Calculated properties

a-InGaO (In:Ga = 1:5), O atom (bonded to 1 In and 2 Ga; 3.91 Å from the defect) at an O vacancy (charge +2; the missing O was bonded to 3 Ga; nearest metals Ga at 1.4 Å, Ga at 2.2 Å, Ga at 2.4 Å, Ga at 3.4 Å and Ga at 3.5 Å) | r²SCAN (remark: not checked against measurements; a learned potential made the glass; the structure isn't a minimum in HSE06; includes a lasting rearrangement of the glass; without the cell's charged background, about 0.2 eV higher per unit of positive charge; with the core hole its sign may differ) | O 1s binding energy shift in the initial-state approximation, relative to the O mean in the pristine film 0.55 eV | initial-state contribution to the O 1s binding energy shift, referenced to the same atom with no defect present 0.42 eV
amorphous 3:1:1 indium-gallium-zinc oxide, O atom (bonded to 3 In and 1 Zn; 3.50 Å from the defect) at interstitial H (charge +1; as a hydroxyl; nearest metals In at 2.6 Å, In at 2.6 Å, In at 2.6 Å, Ga at 2.7 Å and In at 2.8 Å) | r²SCAN (remark: not checked against measurements; a learned potential made the glass; includes a lasting rearrangement of the glass; without the cell's charged background, about 0.2 eV higher per unit of positive charge; with the core hole its sign may differ) | O 1s binding energy shift in the initial-state approximation, relative to the O mean in the pristine film -0.05 eV | initial-state contribution to the O 1s binding energy shift, referenced to the same atom with no defect present 0.05 eV
a-GaZnO (Ga:Zn = 2:1), O atom (bonded to 1 Ga and 2 Zn; 2.66 Å from the defect) at an O vacancy holding one H (charge +1; as H on metal; the missing O was bonded to 2 Ga and 1 Zn; nearest metals Ga at 1.6 Å, Zn at 2.4 Å, Ga at 2.4 Å, Ga at 3.1 Å and Ga at 3.1 Å) | r²SCAN (remark: not checked against measurements; a learned potential made the glass; without the cell's charged background, about 0.2 eV higher per unit of positive charge; with the core hole its sign may differ) | O 1s binding energy shift in the initial-state approximation, relative to the O mean in the pristine film -1.18 eV | initial-state contribution to the O 1s binding energy shift, referenced to the same atom with no defect present 0.20 eV
a-InGaO (In:Ga = 1:1), O atom (bonded to 3 In and 1 Ga; 3.42 Å from the defect) at interstitial H (charge -1; as a hydroxyl; nearest metals In at 2.4 Å, Ga at 2.4 Å, Ga at 2.5 Å, Ga at 2.8 Å and Ga at 3.1 Å) | r²SCAN (remark: not checked against measurements; a learned potential made the glass; it may ionize in a larger cell; metals trap two of the electrons, and in HSE06 such forms are almost never as stable as charge +1; without the cell's charged background, about 0.2 eV higher per unit of positive charge; with the core hole its sign may differ) | O 1s binding energy shift in the initial-state approximation, relative to the O mean in the pristine film 0.09 eV | initial-state contribution to the O 1s binding energy shift, referenced to the same atom with no defect present 0.30 eV
a-InZnO (In:Zn = 1:2), O atom (bonded to 1 In and 3 Zn; 3.96 Å from the defect) at an O vacancy with two H 4.3 Å away (charge 0; as two H on metals; the missing O was bonded to 4 In; the metals nearest to the vacant site are In at 2.2 Å, In at 2.7 Å, In at 2.7 Å, In at 2.9 Å and Zn at 3.0 Å) | r²SCAN (remark: not checked against measurements; a learned potential made the glass; includes a lasting rearrangement of the glass; with the core hole its sign may differ) | O 1s binding energy shift in the initial-state approximation, relative to the O mean in the pristine film 0.62 eV | initial-state contribution to the O 1s binding energy shift, referenced to the same atom with no defect present -0.06 eV
a-InGaO (In:Ga = 2:1), O atom (bonded to 1 In and 2 Ga; to 2 In and 2 Ga without the defect; 3.68 Å from the defect) at an O vacancy holding two H (charge +2; as one H on metal and a hydroxyl; the missing O was bonded to 1 In and 2 Ga; nearest metals Ga at 1.8 Å, Ga at 2.0 Å, In at 2.6 Å, In at 3.3 Å and In at 3.3 Å) | r²SCAN (remark: not checked against measurements; a learned potential made the glass; includes a lasting rearrangement of the glass; without the cell's charged background, about 0.2 eV higher per unit of positive charge; with the core hole its sign may differ) | O 1s binding energy shift in the initial-state approximation, relative to the O mean in the pristine film -0.52 eV | initial-state contribution to the O 1s binding energy shift, referenced to the same atom with no defect present -0.29 eV
amorphous 1:3:2 indium-gallium-zinc oxide, O atom (bonded to 1 Ga and 2 Zn; 2.83 Å from the defect) at an O vacancy holding one H (charge +1; as H on metal; the missing O was bonded to 3 Ga; nearest metals Ga at 1.8 Å, Ga at 1.8 Å, Ga at 3.3 Å, Ga at 3.4 Å and Ga at 3.4 Å) | r²SCAN (remark: not checked against measurements; a learned potential made the glass; without the cell's charged background, about 0.2 eV higher per unit of positive charge; with the core hole its sign may differ) | O 1s binding energy shift in the initial-state approximation, relative to the O mean in the pristine film -0.16 eV | initial-state contribution to the O 1s binding energy shift, referenced to the same atom with no defect present 0.10 eV
amorphous 1:2:1 indium-gallium-zinc oxide, O atom (bonded to 1 In, 1 Ga and 2 Zn; 2.95 Å from the defect) at an O vacancy holding one H (charge -1; as H on metal; the missing O was bonded to 2 In and 1 Ga; nearest metals Zn at 1.6 Å, Ga at 1.7 Å, In at 2.3 Å, In at 2.5 Å and In at 3.7 Å) | r²SCAN (remark: not checked against measurements; a learned potential made the glass; metals trap two of the electrons, and in HSE06 such forms are almost never as stable as charge +1; without the cell's charged background, about 0.2 eV higher per unit of positive charge; with the core hole its sign may differ) | O 1s binding energy shift in the initial-state approximation, relative to the O mean in the pristine film 0.02 eV | initial-state contribution to the O 1s binding energy shift, referenced to the same atom with no defect present -0.17 eV
amorphous 2:3:1 indium-gallium-zinc oxide, O atom (neighbours Ga at 1.84 Å (which has 4 O), Ga at 1.86 Å (4 O), Zn at 2.01 Å (5 O)), quenched structure 3, no defects | r²SCAN (remark: not checked against measurements; a learned potential made the glass) | O 1s binding energy shift in the initial-state approximation, relative to the O mean in the pristine film -0.14 eV
amorphous 1:4:1 indium-gallium-zinc oxide, O atom (bonded to 1 In and 2 Ga; 3.55 Å from the defect) at interstitial H (charge -1; as H on metal; nearest metals Ga at 1.6 Å, Ga at 1.6 Å, Ga at 2.5 Å, Ga at 3.1 Å and Ga at 3.3 Å) | r²SCAN (remark: not checked against measurements; a learned potential made the glass; usually not the lowest form at this charge; includes a lasting rearrangement of the glass; without the cell's charged background, about 0.2 eV higher per unit of positive charge; with the core hole its sign may differ) | O 1s binding energy shift in the initial-state approximation, relative to the O mean in the pristine film -0.21 eV | initial-state contribution to the O 1s binding energy shift, referenced to the same atom with no defect present -0.05 eV
InGaZnO<sub>4</sub> (amorphous, low density, 5.53 g/cm³), O atom (bonded to 2 In and 1 Ga; to 2 In, 1 Ga and 1 Zn without the defect; 2.20 Å from the defect) at interstitial H (charge +1; as a hydroxyl; nearest metals Zn at 2.4 Å, Ga at 2.7 Å, Zn at 2.8 Å, Ga at 2.8 Å and Zn at 2.9 Å) | r²SCAN (remark: not checked against measurements; a learned potential made the glass; without the cell's charged background, about 0.2 eV higher per unit of positive charge; with the core hole its sign may differ) | O 1s binding energy shift in the initial-state approximation, relative to the O mean in the pristine film -0.19 eV | initial-state contribution to the O 1s binding energy shift, referenced to the same atom with no defect present 0.04 eV
amorphous 1:3:6 indium-gallium-zinc oxide, O atom (bonded to 1 Ga and 2 Zn; 2.95 Å from the defect) at an O vacancy (charge +2; the missing O was bonded to 1 Ga and 2 Zn; nearest metals Zn at 1.8 Å, Ga at 2.4 Å, Zn at 2.5 Å, Zn at 2.7 Å and Ga at 2.8 Å) | r²SCAN (remark: not checked against measurements; a learned potential made the glass; includes a lasting rearrangement of the glass; without the cell's charged background, about 0.2 eV higher per unit of positive charge; with the core hole its sign may differ) | O 1s binding energy shift in the initial-state approximation, relative to the O mean in the pristine film -0.16 eV | initial-state contribution to the O 1s binding energy shift, referenced to the same atom with no defect present 0.45 eV
amorphous Ga-Zn oxide (Ga:Zn = 1:5), O atom (neighbours Ga at 1.88 Å (which has 4 O), Zn at 1.95 Å (4 O), Zn at 1.99 Å (4 O), Zn at 2.01 Å (5 O)), defect-free, quenched sample 3 | r²SCAN (remark: not checked against measurements; a learned potential made the glass) | O 1s binding energy shift in the initial-state approximation, relative to the O mean in the pristine film 0.06 eV
a-InZnO (In:Zn = 2:1), O atom (bonded to 3 In; 3.43 Å from the defect) at an O vacancy holding one H (charge -1; as H on metal; the missing O was bonded to 2 In and 2 Zn; nearest metals Zn at 1.8 Å, In at 1.8 Å, Zn at 2.3 Å, In at 2.3 Å and Zn at 3.3 Å) | r²SCAN (remark: not checked against measurements; a learned potential made the glass; the structure isn't a minimum in HSE06; it may ionize in a larger cell; metals trap two of the electrons, and in HSE06 such forms are almost never as stable as charge +1; without the cell's charged background, about 0.2 eV higher per unit of positive charge; with the core hole its sign may differ) | O 1s binding energy shift in the initial-state approximation, relative to the O mean in the pristine film -0.16 eV | initial-state contribution to the O 1s binding energy shift, referenced to the same atom with no defect present 0.05 eV
amorphous In-Ga-Zn oxide (In:Ga:Zn = 3:1:2), O atom (neighbours Zn at 2.03 Å (which has 3 O), In at 2.15 Å (5 O), Zn at 2.16 Å (4 O), In at 2.26 Å (5 O); 2.55 Å from the defect) at an O vacancy holding one H (charge -1; as H on metal; the missing O was bonded to 1 In and 3 Zn; nearest metals Zn at 1.7 Å, Zn at 1.9 Å, In at 2.0 Å, Zn at 2.1 Å and Zn at 3.3 Å) | r²SCAN (remark: not checked against measurements; a learned potential made the glass; it may ionize in a larger cell; metals trap two of the electrons, and in HSE06 such forms are almost never as stable as charge +1; without the cell's charged background, about 0.2 eV higher per unit of positive charge; with the core hole its sign may differ) | O 1s binding energy shift in the initial-state approximation, relative to the O mean in the pristine film 0.14 eV | initial-state contribution to the O 1s binding energy shift, referenced to the same atom with no defect present 0.45 eV
amorphous 1:1:2 indium-gallium-zinc oxide, O atom (neighbours Zn at 1.88 Å (which has 4 O), Zn at 1.88 Å (4 O), Zn at 1.94 Å (4 O); 3.63 Å from the defect) at an O vacancy with one H 4.8 Å away (charge -1; as H on metal; the missing O was bonded to 1 In and 2 Zn; the metals nearest to the vacant site are In at 1.4 Å, Zn at 2.0 Å, Zn at 2.5 Å, Zn at 3.1 Å and Zn at 3.3 Å) | r²SCAN (remark: not checked against measurements; a learned potential made the glass; metals trap two of the electrons, and in HSE06 such forms are almost never as stable as charge +1; without the cell's charged background, about 0.2 eV higher per unit of positive charge; with the core hole its sign may differ) | O 1s binding energy shift in the initial-state approximation, relative to the O mean in the pristine film -0.88 eV | initial-state contribution to the O 1s binding energy shift, referenced to the same atom with no defect present -0.76 eV